Simulation summary

PBEsol run on Al3P3S3Tl2 (Pm) (remark: doubtful) finished: harmonic mean of the directional hole effective masses = 1.220 m_0
r2SCAN run on RhScZn4 (F-43m) finished: calculated energy band gap = 0.48 eV